Task: estimate the PET-OMat-S (machine-learned potential) result for TiAlAg$_2$ in Cmcm.
Answer: Hill-averaged shear modulus G$_H$ 40.87 GPa, Hill-averaged Young's modulus 108.5 GPa, highest zone-center phonon frequency of the computed cell 274.4 cm⁻¹, Poisson's ratio (Hill) 0.327, aggregate compressional wave velocity V$_P$ 4.721 km s⁻¹ and isotropic aggregate V$_S$ 2.395 km s⁻¹

Task: estimate the r2SCAN result for Be$_2$GeSiP$_4$ in I$\bar{4}$.
Answer: reciprocal of the direction-averaged inverse hole effective mass 0.284 m₀

Q: What does HSE06 give for Hf$_3$WSe$_5$Te$_3$ in P3m1?
A: The DOS near E$_F$ (about ±0.4 eV) is 0.203 states/eV per atom.

Task: estimate the r2SCAN result for CaMgAgLa in Imm2.
Answer: mean atomic volume 28.6 Å^3/atom